crystal	symmetry	functional	remark	CBM effective mass [m_0]
Mg2AsPSe6	R3	rVV10	-	0.64
Cl5 Fr2 Nb1 Se1	I4mm, tetragonal	r²SCAN	-	2.44
ordered SnTe0.25Se0.25S1.5	R3m, rhombohedral	r²SCAN+SOC	-	0.42
RbNaBe2P2	P4mm	optB88-vdW	-	0.23
Ag2 F6 Ti1	P-31m, trigonal	r²SCAN	doubtful	1.15
ordered Cs0.4Li0.6At	C2/m, monoclinic	optB88-vdW	-	0.25
ordered CaS0.8Se0.2	C2/m, monoclinic	PBEsol	doubtful	0.39
Bi2 O7 Si2	C2/m, monoclinic	PBEsol	-	0.72
Ba1 H6 Mg2	P4/mmm, tetragonal	r²SCAN	-	0.40
Ag7 O6 Ta1	R3, rhombohedral	OFR2	-	0.47
H1 I1 S1 Sr1	P63mc, hexagonal	TPSS	doubtful	0.65
Br5 Cs2 I1 Zr1	I4mm, tetragonal	r²SCAN+rVV10	doubtful	1.62
Hf1 S3 Se5 Sn3	P3m1, trigonal	LDA	-	0.38
Al1 Au1 Se2	Pccm, orthorhombic	vdW-DF3-opt1	-	0.44
Cs3 Fr1 I4	Cmmm, orthorhombic	PBEsol	-	0.33
Cl4 I2 K2 Te1	I4/m, tetragonal	r²SCAN-L	-	0.75
La1 N6 W2 Y1	Amm2, orthorhombic	HLE16	doubtful	4.92
ordered Ga0.2Al0.8Sb	Cm, monoclinic	OFR2	-	0.22
Br6 Hf1 Mn1	R-3, rhombohedral	HISS	-	0.87
MgZn5Te6	P3m1	r²SCAN+D3(BJ)	-	0.13
Al2 I1 Li1 S3	Cm, monoclinic	PBEsol	-	0.50
Ag1 Cd1 Cs1 Se2	Cmme, orthorhombic	r²SCAN	-	0.28
LiScAlBiO6	R3	PBEsol	-	0.42
Ag2 Mg1 S4 Si1	P-42m, tetragonal	PBEsol	doubtful	0.23